Calculated properties

Task: estimate the HSE06 result for the (100) surface plane of GaCu2BaS4 (I-42m) (15.8 Å film) (remark: doubtful: the cell's symmetry or starting geometry may have kept it from a lower structure).
Answer: work function 5.71 eV

Task: estimate the LDA result for a free-standing 2D crystal of TiZrHf2Se8 (C2/m) (3 layers) (remark: doubtful).
Answer: work function 5.64 eV

Task: estimate the PBEsol result for the (111) surface plane of Ga3Mg (Pm-3m) (9.5 Å film).
Answer: work function 3.92 eV

Task: estimate the r2SCAN result for the (101) surface plane of Al5Co4Mn (P4/mmm) (11.1 Å film) (remark: doubtful).
Answer: work function 4.14 eV

Q: What does PBEsol give for the (110) surface plane of Au5Ta (C2/m) (5.6 Å film) (remark: doubtful: this method may have relaxed the cell to another structure than the given one)?
A: The work function is 4.95 eV.

Q: What does r2SCAN give for the (11-20) surface plane of ZnCaSi (P63/mmc) (6.3 Å film)?
A: The work function is 4.06 eV.

Task: estimate the PBEsol result for a (100) film of Zr2Co2Sn (about 11 Å thick (on the ordered crystal's own axes)).
Answer: work function 3.54 eV

Task: estimate the PBEsol result for the (11-20) surface of Mg4IrPdIn2 (P-6m2) (6.9 Å film).
Answer: work function 4.12 eV